First-principles data

Compound; Symmetry; Case; Functional; Average DOS within approximately ±0.4 eV of the Fermi level [states/eV per atom]
orthorhombic WMoGe2Si2; Amm2; Hf on the W site (Hf_{W}), 16.7% Hf; PBEsol; 0.246
tetragonal Si4C; I-4m2; Sb on the Si site (Sb_{Si}) (site 5 of 5), 12.5% Sb; AM05; 0.214
tetragonal HfSiTe; P4/nmm; Br on the Te site (Br_{Te}), 1 in 8; rev-vdW-DF2; 0.238
monoclinic Mo2PAs3; Cm; Sn on the P site (Sn_{P}), 1 in 6; r2SCAN; 0.325
hexagonal CuAl2SiN4; P-6m2; Ag on the Cu site (Ag_{Cu}), 1 in 4; PBEsol; 0.157
Ti2Mo5; Fmmm; Ta substituting for Mo (next to 6 Mo and 2 Ti), 5% Ta; PBEsol; 0.908
hexagonal Ta2Nb3N5; P-6m2; neutral Nb-site vacancy (V_{Nb}) (site 1 of 2), 40-atom cell; r²SCAN+SOC; 0.198
BiPd; P63/mmc; Sb substituting for Bi, 25% Sb; PBE; 0.495